- β-gallium oxide, Ir replacing Ga, charge +1, spin 1/2, on the Ga site with 6 O at a mean 2.00 Å, about Cs symmetry, nucleus: O with 2 Ga at 1.88 Å and 1 Ir at 1.95 Å, 1.95 Å from the atom with the most spin: DD-PBE0 on HSE06 geometries ¹⁷O hyperfine coupling (A$_{xx}$ + A$_{yy}$ + A$_{zz}$)/3 -15.0 MHz, anisotropic ¹⁷O hyperfine coupling constant b (A∥ = a + 2b) -21.8 MHz, e²qQ/h for ¹⁷O 5.24 MHz, spin-up minus spin-down electron count in the atom's Voronoi cell 0.127 electrons
- SrTiO$_3$ (amorphous), reaction Ti-O + HCl → Ti-Cl + H-O of one molecule with one Ti-O bond, one typical scissile bond of 1.8 Å, first coordination shell of the attacked Ti: 4 O, of the leaving O: 1 Ti, 3 Sr at 109°, 114° and 124° from the bond: r2SCAN+rVV10 (remark: a learned potential made the glass; other bonds change too; the molecule falls apart with no barrier; the attacked bond doesn't fully break; includes a lasting rearrangement of the glass) zero-point energy correction to the reaction energy (relative to the free gas and the empty glass) 0.16 eV
- rutile SnO2 (space group P42/mnm), Al on Sn's site, net spin 1 μB at charge 0 and 0 μB at charge -1: HISS + one-dimensional multiphonon theory with HSE06 coupling (remark: the carrier changes its orbital on the way; from an extrapolated curve; near or past the s-wave limit, so it only shows fast capture; such values missed their lab check badly, and real capture can be far faster) direct nonradiative multiphonon hole capture cross section at T = 300 K, initial charge state -1 3.3e-12 cm²
- clean NiSi(010) (Pnma setting, b the shortest axis), C atom (bonded to 2 H, N and C; C-N 1.47 Å, C-C 1.52 Å; one of 2 alike) of intact adsorbed SiH2(NEt2)2, at a coverage of 0.44/nm²: r2SCAN ΔSCF on r2SCAN+rVV10 geometries (remark: its lab check passed, but had no case like this; the thin slab distorts; the surface is metastable, as it has a lower form; a charge-transfer final state, so the main line may lie higher) E$_B$(C 1s) (E$_F$ = 0, calibrated to one experimental line) 286.18 eV